DFT results

| Formula | Space group | Functional | Remark | ΔEf [eV atom⁻¹] |
|---|---|---|---|---|
| As2S3O2 | C2/c, no. 15 | r²SCAN+D3(BJ) | doubtful | -0.28 |
| Zr3Ni4 | I4/mmm, no. 139 | r²SCAN | - | -0.26 |
| YAg2Ga2 | I4/mmm, no. 139 | GGA-PBEsol | - | -0.41 |
| BeZn5Se2Te4 | P3m1 | r²SCAN | - | -0.61 |
| FrRb2NbTe4 | I-42m, no. 121 | GGA-PBEsol | - | -0.71 |
| ZrMoCN | R3m | rSCAN | doubtful: it includes the strain energy of another functional's geometry | -0.88 |
| CuAgSbO3 | Pc, no. 7 | r²SCAN | - | -0.87 |
| ScSH | P-6m2, no. 187 | RPA@r²SCAN | doubtful: it includes the strain energy of another functional's geometry | -1.59 |
| TaMnPd2 | I4/mmm | GGA-PBEsol | not the ground state | -0.29 |
| Ti4NbCu3 | P4/mmm, no. 123 | DFT-LDA | doubtful: it includes the strain energy of another functional's geometry | 0.03 |
| Ti7P3 | P6_3mc, no. 186 | r²SCAN | - | -1.01 |
| Zr8V | I4/mmm | BEEF-vdW | not the ground state; doubtful: it includes the strain energy of another functional's geometry | 0.12 |
| double perovskite Ba2MgWO6 | - | GGA-PBEsol | - | -2.88 |
| Sc3S4 | C2/m, no. 12 | GGA-PBEsol | - | -2.03 |
| CoCuAs | P4/nmm, no. 129 | HSE | doubtful: it includes the strain energy of another functional's geometry | -0.12 |
| LuYMg6 | P4/mmm | GGA-PBEsol | - | -0.04 |
| ScMn2Al5 | I4/mmm, no. 139 | SOGGA11 | doubtful: it includes the strain energy of another functional's geometry | -0.34 |
| ordered RuGe0.5Si0.5 | P2_1, no. 4 | DFT-LDA | doubtful: it includes the strain energy of another functional's geometry | -0.46 |
| LaIrSbO6 | P-31c, no. 163 | GGA-PBEsol | - | -1.89 |
| Nb5Ga2C3 | R-3m, no. 166 | MACE-MPA-0 (machine-learned potential) | - | -0.57 |
| CsRbHg4As2 | Pmm2, no. 25 | AM05 | doubtful: it includes the strain energy of another functional's geometry | -0.12 |
| TiCo2Al5 | P2/m, no. 10 | MACE-MPA-0 (machine-learned potential) | - | -0.24 |
| CuPt2AgAl4 | Pmmm | DFT-LDA | doubtful: it includes the strain energy of another functional's geometry | -0.55 |
| Ba3Bi2 | R-3c | MACE-MPA-0 (machine-learned potential) | - | -0.84 |